First-principles data

PBEsol on HSE06 geometries predicts that an As dangling bond (backed by one As, one Ga and one In) with added F (charge -2; at the interface; nearest its centre are As at 1.4 Å, F at 1.4 Å and O at 2.7 Å) in a stack of Al2O3 on As-terminated In0.5Ga0.5As(001) (remark: atoms' shifts narrowly missed their lab check; one small model of the interface; the alloy is an ordered stand-in; the passivant doesn't stay bonded at the defect; the defect has rebonded away from its first site) has an initial-state O 1s binding-energy shift caused by the defect (one atom 3.2 Å from the defect's centre) of -0.54 eV, an initial-state Al 2p binding-energy shift caused by the defect (one atom 3.3 Å from the defect's centre) of -0.36 eV, an initial-state As 3d binding-energy shift caused by the defect (one atom 3.4 Å from the defect's centre) of -0.52 eV, an initial-state Ga 2p binding-energy shift caused by the defect (one atom 3.5 Å from the defect's centre) of -0.56 eV, an initial-state As 3d binding-energy shift caused by the defect (one atom 3.6 Å from the defect's centre) of -0.31 eV and an initial-state O 1s binding-energy shift caused by the defect (one atom 3.7 Å from the defect's centre) of -0.82 eV.

PBEsol on HSE06 geometries gives an O vacancy (charge +2; 1.9 Å into the amorphous SiO2 from the interface; nearest its centre are O at 1.1 Å, Si at 1.7 Å and O at 2.3 Å) in a stack of amorphous SiO₂ with an orthorhombic Hf₀.₅Zr₀.₅O₂(100) overlayer (remark: atoms' shifts narrowly missed their lab check; one small model of the interface; the alloy is an ordered stand-in; includes a wider rearrangement of the stack; atoms move off their sites; the defect has rebonded away from its first site) an initial-state O 1s binding-energy shift caused by the defect (one atom 2.7 Å from the defect's centre) of 0.24 eV, an initial-state Si 2p binding-energy shift caused by the defect (one atom 2.9 Å from the defect's centre) of 0.46 eV, an initial-state O 1s binding-energy shift caused by the defect (one atom 3.0 Å from the defect's centre) of 0.32 eV, an initial-state O 1s binding-energy shift caused by the defect (one atom 3.2 Å from the defect's centre, the 3rd highest in value of 3 sorts there) of 0.34 eV, an initial-state O 1s binding-energy shift caused by the defect (one atom 3.2 Å from the defect's centre, the 2nd highest in value of 3 sorts there) of 0.68 eV and an initial-state O 1s binding-energy shift caused by the defect (one atom 3.2 Å from the defect's centre, the highest in value of 3 sorts there) of 0.84 eV.

PBEsol on HSE06 geometries predicts that interstitial H (charge +1; 4.6 Å into the amorphous ZrO2 from the interface; nearest its centre are H at 0.0 Å, O at 1.0 Å and O at 2.2 Å) in a stack of amorphous ZrO2 on amorphous SiO2 (remark: atoms' shifts narrowly missed their lab check; one small model of the interface) has an initial-state O 1s binding-energy shift caused by the defect (one atom 3.5 Å from the defect's centre) of 0.26 eV.

PBEsol on HSE06 geometries gives an O vacancy with 2 N in place of 2 O beside it (charge +3; spin moment 1 μB; 1.0 Å into the amorphous In2O3 from the interface; nearest its centre are O at 1.7 Å, In at 1.8 Å and Hf at 2.2 Å) in a stack of amorphous HfO₂/amorphous In₂O₃ heterostructure (remark: atoms' shifts narrowly missed their lab check; one small model of the interface; includes a wider rearrangement of the stack; an unsure alignment; atoms move off their sites; the defect has rebonded away from its first site) an initial-state O 1s binding-energy shift caused by the defect (one atom 3.5 Å from the defect's centre) of 0.36 eV, an initial-state In 3d binding-energy shift caused by the defect (one atom 3.5 Å from the defect's centre) of 0.46 eV, an initial-state O 1s binding-energy shift caused by the defect (mean over 2 atoms 3.7 Å from the defect's centre, the 3rd highest in value of 3 sorts there) of 0.17 eV, an initial-state O 1s binding-energy shift caused by the defect (one atom 3.7 Å from the defect's centre, the 2nd highest in value of 3 sorts there) of 0.38 eV, an initial-state O 1s binding-energy shift caused by the defect (one atom 3.7 Å from the defect's centre, the highest in value of 3 sorts there) of 0.67 eV and an initial-state O 1s binding-energy shift caused by the defect (one atom 4.0 Å from the defect's centre) of 2.47 eV.

PBEsol on HSE06 geometries gives interstitial H (charge +1; 4.0 Å into the amorphous Al2O3 from the interface at the Si face (0001) of 4H-SiC; nearest its centre are H at 0.0 Å, O at 1.0 Å and O at 2.2 Å) in a stack of Al₂O₃ on (0001)-oriented SiC (4H polytype) (remark: atoms' shifts narrowly missed their lab check; one small model of the interface) an initial-state O 1s binding-energy shift caused by the defect (one atom 1.0 Å from the defect's centre) of 2.66 eV, an initial-state O 1s binding-energy shift caused by the defect (one atom 2.2 Å from the defect's centre) of 0.58 eV, an initial-state Al 2p binding-energy shift caused by the defect (one atom 2.3 Å from the defect's centre) of 0.91 eV, an initial-state Al 2p binding-energy shift caused by the defect (one atom 2.5 Å from the defect's centre, the lower in value of 2 sorts there) of 0.40 eV, an initial-state Al 2p binding-energy shift caused by the defect (one atom 2.5 Å from the defect's centre, the higher in value of 2 sorts there) of 0.71 eV and an initial-state O 1s binding-energy shift caused by the defect (one atom 2.6 Å from the defect's centre) of 0.42 eV.

PBEsol on HSE06 geometries predicts that an O vacancy (charge +2; 1.6 Å into the amorphous HfO2 from the SiO2/HfO2 interface nearest the channel's upper face; nearest its centre are O at 1.1 Å, O at 1.5 Å and Hf at 2.0 Å) in a stack of (001) silicon with HfO₂ over an interlayer of SiO₂ (remark: atoms' shifts narrowly missed their lab check; one small model of the interface; includes a wider rearrangement of the stack; atoms move off their sites; the defect has rebonded away from its first site) has an initial-state O 1s binding-energy shift caused by the defect (one atom 1.1 Å from the defect's centre) of 0.58 eV, an initial-state O 1s binding-energy shift caused by the defect (one atom 1.5 Å from the defect's centre) of 0.16 eV, an initial-state Hf 4f binding-energy shift caused by the defect (one atom 2.0 Å from the defect's centre) of 0.06 eV, an initial-state Hf 4f binding-energy shift caused by the defect (one atom 2.1 Å from the defect's centre) of 0.19 eV, an initial-state Hf 4f binding-energy shift caused by the defect (one atom 2.5 Å from the defect's centre) of -0.30 eV and an initial-state O 1s binding-energy shift caused by the defect (one atom 2.7 Å from the defect's centre) of 0.50 eV.

PBEsol on HSE06 geometries predicts that a Si dangling bond (backed by two N and one O) with As in place of the Si (charge -2; at the interface; nearest its centre are As at 0.0 Å, N at 1.8 Å and O at 1.9 Å) in a stack of SiO₂/Si₃N₄ interface (remark: atoms' shifts narrowly missed their lab check; one small model of the interface) has an initial-state O 1s binding-energy shift caused by the defect (one atom 3.6 Å from the defect's centre, the higher in value of 2 sorts there) of -0.95 eV, an initial-state N 1s binding-energy shift caused by the defect (one atom 3.6 Å from the defect's centre) of -1.05 eV and an initial-state Si 2p binding-energy shift caused by the defect (one atom 3.6 Å from the defect's centre) of -0.88 eV.

PBEsol on HSE06 geometries predicts that interstitial H (charge -1; 0.4 Å into the amorphous SiO2 from the interface; nearest its centre are H at 0.0 Å, Si at 1.4 Å and O at 2.4 Å) in a stack of amorphous HfO₂/amorphous SiO₂ heterostructure (remark: atoms' shifts narrowly missed their lab check; one small model of the interface; includes a wider rearrangement of the stack) has an initial-state O 1s binding-energy shift caused by the defect (one atom 3.2 Å from the defect's centre) of -0.14 eV, an initial-state Si 2p binding-energy shift caused by the defect (one atom 3.3 Å from the defect's centre, the lower in value of 2 sorts there) of -0.41 eV, an initial-state Si 2p binding-energy shift caused by the defect (one atom 3.3 Å from the defect's centre, the higher in value of 2 sorts there) of -0.12 eV and an initial-state Hf 4f binding-energy shift caused by the defect (one atom 3.6 Å from the defect's centre) of -0.21 eV.

PBEsol on r2SCAN geometries gives interstitial O (1.3 Å outside the electrode's outer plane; nearest its centre are O at 0.0 Å, Al at 1.8 Å and W at 2.0 Å) in a stack of W(110)/a-Al₂O₃/W(110) (+6.2 O/nm²) (remark: atoms' shifts narrowly missed their lab check; one small model of the interface; the stack has a lower, rebuilt form) an initial-state O 1s binding-energy shift caused by the defect (one atom 2.7 Å from the defect's centre, the higher in value of 2 sorts there) of 0.07 eV, an initial-state O 1s binding-energy shift caused by the defect (one atom 2.8 Å from the defect's centre, the lower in value of 2 sorts there) of -0.27 eV, an initial-state O 1s binding-energy shift caused by the defect (one atom 2.8 Å from the defect's centre, the higher in value of 2 sorts there) of -0.10 eV, an initial-state O 1s binding-energy shift caused by the defect (one atom 2.9 Å from the defect's centre) of -0.02 eV, an initial-state Al 2p binding-energy shift caused by the defect (one atom 3.2 Å from the defect's centre) of -0.05 eV and an initial-state W 4f binding-energy shift caused by the defect (one atom 3.4 Å from the defect's centre) of -0.06 eV.

PBEsol on HSE06 geometries predicts that a Si dangling bond (backed by three C) with added SH (charge +1; spin moment 1 μB; 0.7 Å into the amorphous SiO2 from the interface at the Si face (0001) of 4H-SiC; nearest its centre are S at 0.8 Å, H at 1.3 Å and Si at 1.7 Å) in a stack of SiO₂ on the polar planes of SiC (4H polytype) (remark: atoms' shifts narrowly missed their lab check; one small model of the interface) has an initial-state O 1s binding-energy shift caused by the defect (one atom 3.4 Å from the defect's centre) of 0.78 eV, an initial-state Si 2p binding-energy shift caused by the defect (one atom 3.4 Å from the defect's centre) of 0.70 eV, an initial-state Si 2p binding-energy shift caused by the defect (one atom 3.5 Å from the defect's centre) of 0.50 eV, an initial-state Si 2p binding-energy shift caused by the defect (one atom 3.8 Å from the defect's centre) of 0.47 eV, an initial-state Si 2p binding-energy shift caused by the defect (one atom 4.3 Å from the defect's centre, the lower in value of 2 sorts there) of 0.43 eV and an initial-state Si 2p binding-energy shift caused by the defect (one atom 4.3 Å from the defect's centre, the higher in value of 2 sorts there) of 0.52 eV.

PBEsol on HSE06 geometries predicts that an O vacancy (charge 0; 5.5 Å into the amorphous ZrO2 from the interface; nearest its centre are Zr at 2.1 Å, Zr at 2.1 Å and Zr at 2.1 Å) in a stack of amorphous ZrO2 on amorphous Al2O3 (remark: atoms' shifts narrowly missed their lab check; one small model of the interface) has an initial-state O 1s binding-energy shift caused by the defect (one atom 3.7 Å from the defect's centre) of -0.03 eV and an initial-state O 1s binding-energy shift caused by the defect (one atom 3.8 Å from the defect's centre) of -0.30 eV.

PBEsol on HSE06 geometries predicts that interstitial O (charge +1; spin moment 1 μB; 4.2 Å into the amorphous HfO2 from the interface; nearest its centre are O at 0.0 Å, O at 1.3 Å and Hf at 2.4 Å) in a stack of amorphous HfO₂/amorphous InGaZnO₄ heterostructure (remark: atoms' shifts narrowly missed their lab check; one small model of the interface; includes a wider rearrangement of the stack; atoms move off their sites) has an initial-state O 1s binding-energy shift caused by the defect (one atom 3.8 Å from the defect's centre, the lower in value of 2 sorts there) of -0.06 eV, an initial-state O 1s binding-energy shift caused by the defect (one atom 3.8 Å from the defect's centre, the higher in value of 2 sorts there) of 0.28 eV and an initial-state O 1s binding-energy shift caused by the defect (one atom 3.9 Å from the defect's centre) of 0.08 eV.

PBEsol on HSE06 geometries predicts that an O vacancy with added N (charge +5; 0.3 Å into the amorphous HfO2 from the interface; nearest its centre are N at 0.0 Å, O at 1.2 Å and O at 1.3 Å) in a stack of amorphous HfO₂/amorphous InGa₃Zn₂O₈ heterostructure (remark: atoms' shifts narrowly missed their lab check; one small model of the interface; includes a wider rearrangement of the stack; atoms move off their sites) has an initial-state O 1s binding-energy shift caused by the defect (one atom 3.5 Å from the defect's centre, the lower in value of 2 sorts there) of 0.96 eV, an initial-state O 1s binding-energy shift caused by the defect (one atom 3.5 Å from the defect's centre, the higher in value of 2 sorts there) of 1.04 eV, an initial-state O 1s binding-energy shift caused by the defect (one atom 3.6 Å from the defect's centre) of 0.73 eV and an initial-state Ga 2p binding-energy shift caused by the defect (one atom 3.6 Å from the defect's centre) of 0.58 eV.

PBEsol on r2SCAN geometries predicts that Mg on Hf's site (3.0 Å into the orthorhombic Hf0.5Zr0.5O2 from the electrode's outer plane that the polarization points towards; nearest its centre are Mg at 0.0 Å, O at 2.0 Å and O at 2.1 Å) in a stack of TiN(111)/o-Hf₀.₅Zr₀.₅O₂/TiN(111) heterostructure with extra O at an areal density of 5.6 nm⁻² (remark: atoms' shifts narrowly missed their lab check; one small model of the interface; the oxide has a head-to-head domain wall) has an initial-state O 1s binding-energy shift caused by the defect (one atom 2.0 Å from the defect's centre) of -0.46 eV, an initial-state O 1s binding-energy shift caused by the defect (mean over 2 atoms 2.1 Å from the defect's centre, the lower in value of 2 sorts there) of -0.59 eV, an initial-state O 1s binding-energy shift caused by the defect (one atom 2.1 Å from the defect's centre, the higher in value of 2 sorts there) of -0.54 eV, an initial-state O 1s binding-energy shift caused by the defect (one atom 2.2 Å from the defect's centre) of -0.46 eV, an initial-state O 1s binding-energy shift caused by the defect (one atom 2.7 Å from the defect's centre) of -0.42 eV and an initial-state O 1s binding-energy shift caused by the defect (one atom 3.0 Å from the defect's centre) of -0.27 eV.

PBEsol on r2SCAN geometries gives a Ti vacancy (in the electrode's outer plane; nearest its centre are C at 2.1 Å, O at 2.2 Å and Ti at 2.8 Å) in a stack of amorphous HfO2 between Ti3AlC(001) electrodes (remark: atoms' shifts narrowly missed their lab check; one small model of the interface; the stack's own moments are left out) an initial-state O 1s binding-energy shift caused by the defect (one atom 3.9 Å from the defect's centre) of -0.03 eV and an initial-state Ti 2p binding-energy shift caused by the defect (one atom 4.0 Å from the defect's centre) of 0.01 eV.

PBEsol on r2SCAN geometries predicts that C on O's site (2.2 Å into the monoclinic HfO2(001) from the electrode's outer plane; nearest its centre are C at 0.0 Å, Ta at 1.9 Å and Hf at 2.2 Å) in a stack of monoclinic HfO2(001) between TaN(001) electrodes (remark: atoms' shifts narrowly missed their lab check; one small model of the interface; the stack has a lower, rebuilt form) has an initial-state O 1s binding-energy shift caused by the defect (one atom 2.8 Å from the defect's centre) of -0.36 eV, an initial-state N 1s binding-energy shift caused by the defect (one atom 3.1 Å from the defect's centre) of -0.12 eV, an initial-state O 1s binding-energy shift caused by the defect (one atom 3.2 Å from the defect's centre) of -0.17 eV, an initial-state N 1s binding-energy shift caused by the defect (mean over 2 atoms 3.2 Å from the defect's centre) of -0.42 eV, an initial-state N 1s binding-energy shift caused by the defect (one atom 3.4 Å from the defect's centre) of -0.07 eV and an initial-state O 1s binding-energy shift caused by the defect (one atom 3.5 Å from the defect's centre) of -0.23 eV.

PBEsol on HSE06 geometries predicts that interstitial H (charge -1; 4.7 Å into the amorphous Al2O3 from the interface; nearest its centre are H at 0.0 Å, Al at 1.8 Å and Al at 1.8 Å) in a stack of amorphous HfO2 on amorphous Al2O3 (remark: atoms' shifts narrowly missed their lab check; one small model of the interface) has an initial-state O 1s binding-energy shift caused by the defect (one atom 2.5 Å from the defect's centre, the lower in value of 2 sorts there) of -0.18 eV, an initial-state O 1s binding-energy shift caused by the defect (one atom 2.5 Å from the defect's centre, the higher in value of 2 sorts there) of 0.13 eV, an initial-state O 1s binding-energy shift caused by the defect (one atom 2.7 Å from the defect's centre, the lower in value of 2 sorts there) of -0.26 eV, an initial-state O 1s binding-energy shift caused by the defect (one atom 2.7 Å from the defect's centre, the higher in value of 2 sorts there) of -0.08 eV, an initial-state Al 2p binding-energy shift caused by the defect (mean over 2 atoms 2.7 Å from the defect's centre) of -0.06 eV and an initial-state Al 2p binding-energy shift caused by the defect (one atom 2.9 Å from the defect's centre) of -0.12 eV.

PBEsol on HSE06 geometries gives an O vacancy (charge 0; 2.5 Å into the amorphous SiO2 from the interface; nearest its centre are Si at 1.2 Å, Si at 1.5 Å and O at 1.9 Å) in a stack of SiO₂/Si(111) (remark: atoms' shifts narrowly missed their lab check; one small model of the interface) an initial-state O 1s binding-energy shift caused by the defect (one atom 2.5 Å from the defect's centre, the higher in value of 2 sorts there) of 0.08 eV, an initial-state O 1s binding-energy shift caused by the defect (one atom 2.8 Å from the defect's centre) of -0.03 eV, an initial-state Si 2p binding-energy shift caused by the defect (one atom 3.4 Å from the defect's centre) of 0.03 eV, an initial-state O 1s binding-energy shift caused by the defect (one atom 3.4 Å from the defect's centre) of 0.07 eV, an initial-state O 1s binding-energy shift caused by the defect (one atom 3.7 Å from the defect's centre) of 0.04 eV and an initial-state Si 2p binding-energy shift caused by the defect (mean over 2 atoms 3.8 Å from the defect's centre, the lower in value of 2 sorts there) of -0.02 eV.

PBEsol on HSE06 geometries gives Si on Zn's site with added H (charge +3; 3.7 Å into the amorphous InGaZn4O7 from the interface; nearest its centre are H at 1.4 Å, Si at 1.4 Å and O at 1.6 Å) in a stack of amorphous HfO₂/amorphous InGaZn₄O₇ heterostructure (remark: atoms' shifts narrowly missed their lab check; one small model of the interface; includes a wider rearrangement of the stack) an initial-state O 1s binding-energy shift caused by the defect (one atom 1.6 Å from the defect's centre) of 1.54 eV, an initial-state O 1s binding-energy shift caused by the defect (one atom 1.9 Å from the defect's centre, the lower in value of 2 sorts there) of 0.61 eV, an initial-state O 1s binding-energy shift caused by the defect (one atom 1.9 Å from the defect's centre, the higher in value of 2 sorts there) of 0.90 eV, an initial-state O 1s binding-energy shift caused by the defect (one atom 2.0 Å from the defect's centre) of 1.66 eV, an initial-state In 3d binding-energy shift caused by the defect (one atom 2.4 Å from the defect's centre) of 0.93 eV and an initial-state O 1s binding-energy shift caused by the defect (one atom 2.6 Å from the defect's centre) of 0.47 eV.